Sc3GaN4 (Pm-3m) was studied in PET-OMAD-S (machine-learned potential), where its mixing energy relative to ScN and GaN in the Fm3̄m structure equals 66.03 meV atom⁻¹.